Relaxed structures from a DFT study of Re on Ge's site in Ge (Fd-3m)

They can include metastable forms and reference structures, such as a clean host or a free molecule. Learned potentials proposed many of the starting structures, and made any amorphous part.

A periodic cell (Ge255Re, charge -1), relaxed in r2SCAN:
256
Lattice="-11.352 11.352 11.352 11.352 -11.352 11.352 11.352 11.352 -11.352" pbc="T T T"
Ge 8.513 8.517 -8.513
Ge 11.343 11.356 -8.518
Ge 8.518 14.181 -8.518
Ge 7.095 7.096 -7.095
Ge 12.772 7.096 -7.094
Ge 9.937 9.931 -7.093
Ge 7.093 12.775 -7.093
Ge 8.513 5.676 -5.676
Ge 14.189 5.676 -5.676
Ge 5.674 8.513 -5.675
Ge 11.351 8.512 -5.673
Ge 8.513 11.352 -5.679
Ge 5.673 14.19 -5.673
Ge 7.093 4.258 -4.257
Ge 12.772 4.256 -4.256
Ge 4.256 7.094 -4.256
Ge 9.933 7.093 -4.255
Ge 7.095 9.934 -4.258
Ge 4.255 12.771 -4.255
Ge 8.51 2.837 -2.837
Ge 14.193 2.839 -2.837
Ge 5.673 5.674 -2.836
Ge 11.352 5.674 -2.836
Ge 2.835 8.511 -2.836
Ge 8.513 8.514 -2.837
Ge 5.676 11.352 -2.837
Ge 2.836 14.19 -2.836
Ge 7.089 1.421 -1.417
Ge 12.773 1.42 -1.418
Ge 1.379 1.459 -1.379
Ge 4.249 4.26 -1.422
Ge 9.93 4.256 -1.418
Ge 15.614 4.255 -1.417
Ge 1.421 7.088 -1.422
Ge 7.093 7.095 -1.42
Ge 12.772 7.094 -1.418
Ge 4.257 9.932 -1.42
Ge 9.934 9.934 -1.42
Ge 1.418 12.769 -1.418
Ge 7.096 12.772 -1.42
Ge 4.256 15.61 -1.418
Ge 1.417 18.453 -1.417
Ge 8.51 0.001 0
Ge 14.193 0.001 0.001
Ge 19.87 0.004 0.009
Re -0.001 2.838 0
Ge 5.665 2.838 0
Ge 11.352 2.838 0
Ge 17.038 2.838 0
Ge 2.833 5.672 0.009
Ge 8.51 5.675 0.001
Ge 14.193 5.675 0
Ge 0 8.503 0
Ge 5.678 8.516 0.001
Ge 11.352 8.514 0
Ge 2.837 11.349 0.001
Ge 8.515 11.354 0
Ge 0 14.19 0
Ge 5.676 14.19 0
Ge 2.837 17.031 0
Ge 0 19.877 0
Ge 1.421 -1.412 1.422
Ge 7.093 -1.419 1.42
Ge 12.772 -1.418 1.418
Ge 4.249 1.416 1.422
Ge 9.93 1.42 1.419
Ge 15.614 1.421 1.417
Ge -1.38 1.458 1.38
Ge 1.379 4.217 1.38
Ge 7.089 4.255 1.417
Ge 12.773 4.256 1.419
Ge -1.422 7.087 1.422
Ge 4.258 7.097 1.415
Ge 9.932 7.094 1.418
Ge 1.417 9.927 1.417
Ge 7.097 9.935 1.419
Ge -1.419 12.769 1.419
Ge 4.256 12.77 1.418
Ge 1.418 15.611 1.419
Ge -1.417 18.453 1.417
Ge 2.835 -2.835 2.836
Ge 8.513 -2.838 2.838
Ge 14.189 -2.838 2.838
Ge 5.673 0.002 2.836
Ge 11.352 0.002 2.836
Ge 17.03 0 2.839
Ge 2.833 2.847 2.834
Ge 8.51 2.839 2.837
Ge 14.193 2.837 2.837
Ge 0.008 5.672 2.834
Ge 5.673 5.676 2.839
Ge 11.351 5.674 2.836
Ge -2.836 8.511 2.836
Ge 2.838 8.511 2.839
Ge 8.514 8.514 2.839
Ge 0 11.349 2.837
Ge 5.675 11.352 2.838
Ge -2.837 14.19 2.836
Ge 2.836 14.19 2.836
Ge -0.001 17.031 2.837
Ge 1.421 1.416 4.25
Ge -1.422 4.26 4.25
Ge 7.095 -4.258 4.258
Ge 12.772 -4.257 4.258
Ge 4.256 -1.418 4.256
Ge 9.933 -1.417 4.255
Ge 15.61 -1.418 4.257
Ge 7.093 1.418 4.258
Ge 12.772 1.42 4.256
Ge 4.258 4.253 4.259
Ge 9.932 4.256 4.256
Ge 15.61 4.258 4.258
Ge -4.257 7.094 4.256
Ge 1.414 7.097 4.259
Ge 7.093 7.094 4.257
Ge 12.77 7.093 4.255
Ge -1.421 9.932 4.258
Ge 4.256 9.932 4.257
Ge 9.931 9.933 4.258
Ge -4.255 12.771 4.255
Ge 1.417 12.77 4.256
Ge 7.094 12.77 4.258
Ge -1.418 15.61 4.256
Ge 4.254 15.609 4.255
Ge 8.513 -5.676 5.679
Ge 14.187 -5.678 5.679
Ge 5.674 -2.837 5.675
Ge 11.351 -2.836 5.674
Ge 2.835 0.002 5.673
Ge 8.513 0 5.676
Ge 14.189 0 5.676
Ge 0 2.838 5.665
Ge 5.678 2.838 5.679
Ge 11.352 2.838 5.676
Ge -2.836 5.674 5.673
Ge 2.838 5.676 5.673
Ge 8.514 5.676 5.676
Ge 14.19 5.676 5.676
Ge -5.675 8.513 5.675
Ge 0 8.516 5.679
Ge 5.677 8.515 5.677
Ge 11.352 8.512 5.674
Ge -2.838 11.352 5.676
Ge 2.838 11.352 5.676
Ge 8.516 11.354 5.679
Ge -5.674 14.19 5.674
Ge 0 14.19 5.676
Ge 5.673 14.19 5.674
Ge 12.773 -7.092 7.103
Ge 4.258 -4.258 7.096
Ge 9.937 -4.255 7.093
Ge 1.42 -1.419 7.094
Ge 7.095 -1.42 7.096
Ge 12.772 -1.42 7.095
Ge -1.417 1.421 7.089
Ge 4.257 1.418 7.094
Ge 9.934 1.418 7.096
Ge -4.258 4.258 7.094
Ge 1.417 4.255 7.089
Ge 7.097 4.257 7.097
Ge 12.769 4.258 7.096
Ge -7.096 7.096 7.096
Ge -1.421 7.095 7.094
Ge 4.256 7.094 7.094
Ge 9.931 7.096 7.095
Ge -4.259 9.934 7.096
Ge 1.418 9.935 7.097
Ge 7.095 9.934 7.096
Ge 12.766 9.931 7.093
Ge -7.094 12.775 7.093
Ge -1.42 12.772 7.096
Ge 4.258 12.77 7.095
Ge 9.93 12.768 7.103
Ge 7.093 15.605 7.093
Ge 8.518 -8.505 8.519
Ge 5.678 -5.676 8.514
Ge 11.343 -5.68 8.518
Ge 2.837 -2.838 8.514
Ge 8.513 -2.841 8.514
Ge -0.001 0.001 8.511
Ge 5.676 0 8.514
Ge 11.351 -0.003 8.515
Ge -2.838 2.837 8.511
Ge 2.837 2.839 8.511
Ge 8.515 2.838 8.516
Ge -5.677 5.676 8.514
Ge 0 5.675 8.511
Ge 5.675 5.676 8.515
Ge 11.352 5.679 8.515
Ge -8.514 8.517 8.514
Ge -2.838 8.514 8.514
Ge 2.838 8.514 8.515
Ge 8.516 8.517 8.516
Ge -5.679 11.352 8.514
Ge -0.001 11.354 8.516
Ge 5.678 11.354 8.516
Ge -8.519 14.181 8.518
Ge 7.093 -4.255 9.937
Ge 4.254 -1.417 9.934
Ge 9.934 -1.425 9.935
Ge 1.418 1.42 9.931
Ge 7.096 1.418 9.934
Ge -1.419 4.256 9.931
Ge 4.256 4.256 9.932
Ge 9.933 4.259 9.934
Ge -4.255 7.093 9.934
Ge 1.418 7.094 9.932
Ge 7.094 7.096 9.932
Ge -7.094 9.931 9.938
Ge -1.42 9.934 9.934
Ge 4.258 9.933 9.932
Ge 9.93 9.94 9.93
Ge 7.102 12.768 9.93
Ge 9.972 -7.134 9.973
Ge 8.518 -5.68 11.343
Ge -8.519 11.356 11.343
Ge 5.673 -2.836 11.352
Ge 2.836 0.002 11.353
Ge 8.514 -0.003 11.352
Ge 0 2.838 11.352
Ge 5.676 2.838 11.352
Ge -2.837 5.674 11.353
Ge 2.836 5.674 11.352
Ge 8.514 5.679 11.353
Ge -5.674 8.512 11.352
Ge 0 8.514 11.352
Ge 5.673 8.512 11.353
Ge 7.102 -7.092 12.774
Ge 4.258 -4.257 12.772
Ge 1.418 -1.418 12.772
Ge 7.094 -1.42 12.772
Ge -1.419 1.42 12.773
Ge 4.256 1.42 12.772
Ge -4.256 4.256 12.772
Ge 1.418 4.256 12.773
Ge 7.096 4.258 12.77
Ge -7.095 7.096 12.772
Ge -1.418 7.094 12.772
Ge 4.254 7.093 12.771
Ge 7.093 9.931 12.767
Ge 5.678 -5.678 14.188
Ge 2.838 -2.838 14.19
Ge 0 0.001 14.193
Ge 5.675 0 14.19
Ge -2.837 2.839 14.193
Ge 2.837 2.837 14.193
Ge -5.676 5.676 14.19
Ge -0.001 5.675 14.193
Ge 5.676 5.676 14.19
Ge 4.256 -1.418 15.61
Ge 1.417 1.421 15.615
Ge -1.417 4.255 15.615
Ge 4.257 4.258 15.61
Ge 2.838 0 17.031
Ge 0 2.838 17.039
Ge 0.008 0.004 19.87
